Formula, Space group, System, Method, Remark, Result
Sc3Hf2ZrN6, C2/m, -, DFT-HSE06, -, density of states within about 0.4 eV of the Fermi energy 0.208 states/eV per atom
Sc2RuZn4, P4/nmm, "Y substituting for Sc (10-fold site), 1 in 8", vdW-DF2, -, density of states within about 0.4 eV of the Fermi energy 0.455 states/eV per atom
OSiY, R-3m, "(11-20) face, 7.5 Å thin film", DFT-r2SCAN, -, ionization energy 3.65 eV
Al2GaTi3, C2/m, "(100) face, 12.6 Å thin film", DFT-r2SCAN, -, density of states within about 0.2 eV of the Fermi energy 0.981 states/eV per atom
Rb2TiF5, P4/mmm, "Cl substituting for F (2-fold site), 1 in 20", DFT-r2SCAN, -, ΔE_sub 2.93 eV
CaPd3Sb4Sr2, C222, "Li atom occupying a Pd lattice site (8-fold site), 1 in every 9 substituted", HISS, -, density of states within about 0.4 eV of the Fermi energy 0.336 states/eV per atom
Eu2O2S, P-3m1, "(10-11) face, 11.9 Å thin film", HISS, doubtful, CBM depth below vacuum 1.33 eV
Mn3Co2, C2/c, "(001) surface, 8.7 Å film", DFT (LDA), doubtful, magnetic moment per atom 0.76 μB per atom
HgPo (mercury polonide), P3121, -, PET-MAD-S 1.6 (machine-learned potential), without LO-TO splitting, highest Γ-point phonon frequency 150 cm^-1
MgPb2Se3, P-3m1, "Cl atom occupying a Se lattice site (site 3 of 4), 1 in every 18 substituted", SevenNet-l3i5 (machine-learned potential), -, ΔE_sub -0.72 eV
double perovskite Ba2O6ReZn, -, "neutral Re monovacancy, cell size N_atoms = 40", DFT-r2SCAN, "doubtful: the moment doesn't fit the electron count, so bands are partly filled on this k-mesh", calculated maximum bandgap in the neighbourhood of the Fermi energy 1.114 eV; calculated E_LUMO − E_HOMO 0.000 eV
Cl4F2OsRb2, C2/m, "neutral Os antisite on the Rb site, 36-atom supercell, elemental reference states", DFT-r2SCAN, -, defect formation enthalpy ΔHf 7.64 eV
Al3As2InSb2, Cm, "Hg atom occupying an In lattice site, 1 in every 4 substituted", PET-OMat-S (machine-learned potential), -, ΔE_sub 0.86 eV
FePd2Zn, P4/mmm, "(110) face, 3.9 Å thin film", PBEsol+DMFT, -, largest long-lived d-shell local moment in the paramagnetic state 2.912 Bohr magnetons; largest instantaneous d-shell magnetic moment 2.985 Bohr magnetons
Cd4S4SeSn, R3m, "neutral Cd antisite on the S site (site 1 of 4), 30-atom supercell, elemental reference states", PET-OMAD-S (machine-learned potential), -, defect formation enthalpy ΔHf 2.40 eV
La3RhAl3Ge2, P31m, "neutral La vacancy, 27-atom cell, from the pure elements", r²SCAN+SOC, -, defect formation enthalpy ΔHf 3.41 eV